Relaxed structures from a DFT study of a free-standing (100) film of 6 cation layers cut from α-PbO2-type (Pbcn) TiO2; indexed on a 4.5 × 5.5 × 4.9 Å cell, with 1 HF taken up on each face per 27 Å² cell

They can include metastable forms, forms that only their symmetry keeps from distorting, and reference structures, such as a clean host or a free molecule. Many lattices were held, and may come from another functional. Learned potentials proposed many of the starting structures, and made any amorphous part.

A film (2 F, 2 H, 24 O and 12 Ti atoms), relaxed in r2SCAN+rVV10:
40
Lattice="4.885 0 0 0 5.4975 0 0 0 28" pbc="T T F"
H 3.172 4.107 6.997
F 3.16 2.302 7.083
O 0.336 0.453 7.296
O 2.741 4.938 7.26
Ti 3.779 0.972 8.14
Ti 1.289 4.889 8.529
O 2.073 0.747 9.383
O 4.468 4.846 9.392
O 4.516 2.122 9.519
O 2.037 3.432 9.552
Ti 1.147 1.914 10.649
Ti 3.617 3.699 10.564
O 2.838 2.116 11.638
O 0.39 3.414 11.646
O 0.391 0.669 11.827
O 2.832 4.861 11.829
Ti 3.647 0.961 12.845
Ti 1.229 4.572 12.89
O 2.037 0.655 13.906
O 4.484 4.852 13.908
O 4.479 2.102 14.095
O 2.041 3.402 14.091
Ti 3.672 3.683 15.11
Ti 1.205 1.796 15.155
O 2.833 2.088 16.173
O 0.389 3.393 16.17
O 0.396 0.642 16.362
O 2.833 4.84 16.354
Ti 3.59 0.843 17.35
Ti 1.175 4.556 17.436
O 4.48 4.823 18.447
O 2.074 0.635 18.481
O 4.516 2.009 18.618
O 2.026 3.409 18.607
Ti 3.732 3.365 19.47
Ti 1.337 1.785 19.86
O 2.779 2.304 20.704
O 0.3 3.317 20.739
F 0.72 0.454 20.918
H 0.731 4.147 21.003

A film (2 F, 2 H, 24 O and 12 Ti atoms), relaxed in r2SCAN+rVV10:
40
Lattice="4.885 0 0 0 5.4975 0 0 0 28.7" pbc="T T F"
H 2.533 5.143 7.017
F 3.015 2.108 7.729
O 2.729 4.899 7.928
O 0.342 0.45 7.972
Ti 3.788 0.968 8.856
Ti 1.287 4.863 9.201
O 2.071 0.701 10.096
O 4.451 4.844 10.054
O 4.52 2.13 10.196
O 2.039 3.411 10.237
Ti 3.619 3.694 11.239
Ti 1.162 1.897 11.334
O 2.839 2.107 12.32
O 0.389 3.408 12.325
O 0.389 0.66 12.507
O 2.834 4.85 12.513
Ti 3.648 0.949 13.53
Ti 1.23 4.558 13.568
O 2.037 0.645 14.586
O 4.485 4.844 14.591
O 4.48 2.092 14.776
O 2.042 3.391 14.772
Ti 1.206 1.786 15.837
Ti 3.672 3.673 15.791
O 2.834 2.077 16.854
O 0.39 3.382 16.851
O 0.396 0.632 17.044
O 2.833 4.83 17.035
Ti 3.59 0.832 18.031
Ti 1.174 4.545 18.117
O 4.48 4.811 19.128
O 2.075 0.623 19.163
O 4.514 1.998 19.299
O 2.025 3.397 19.288
Ti 3.731 3.354 20.152
Ti 1.337 1.774 20.54
O 2.777 2.294 21.386
O 0.299 3.307 21.419
F 0.709 0.444 21.591
H 0.727 4.139 21.683
